Computed values

| formula | space group | theory | result | experiment |
|---|---|---|---|---|
| Li$_{2}$MgBr$_{4}$ | Cmmm, No. 65 | DFT-HSE06 | calculated least direct gap 5.85 eV | - |
| BaTiN2 | I-42d | DFT-r2SCAN | calculated least direct gap 2.20 eV | - |
| monoclinic LiMnO$_{2}$ | C2/m, No. 12 | r2SCAN+U+rVV10 | calculated least direct gap 2.04 eV | - |
| CdSeS | P2$_{1}$3, No. 198 | DFT-r2SCAN | calculated least direct gap 1.50 eV | - |
| BaAl2O4 | P6322 | DFT-r2SCAN | calculated least direct gap 4.69 eV | BaAl2O4 (P63): band gap 5.8 eV (approximate) |
| Ga$_{2}$(BO$_{3}$)F$_{3}$ | P31c, No. 159 | DFT-HSE06 | calculated least direct gap 6.51 eV | - |
| Mg4CdS5 | R-3m | HSEsol | calculated least direct gap 3.43 eV; density 3.46 g/cm³; energy above competing phases 30 meV/atom | - |
| RbMnP | P4/nmm, No. 129 | DFT-HSE06 | calculated least direct gap 1.80 eV; density 3.69 g/cm³ | - |